Within hybrid DFT (HSE06), a V_O–NH complex near the a-SiO2/a-InGaZnO4 interface (model 2) (within non-crystalline InGaZnO4, 1.3 Å from interface no. 2) (remark: one site in one model; the passivant doesn't stay bonded at the defect; includes a wider rearrangement of the stack; an unsure charge correction; its depth differs with its charge; this method missed its lab check) is found to have a thermodynamic transition level ε(+4/+2) relative to the valence band maximum of amorphous InGaZnO4 of 1.37 eV.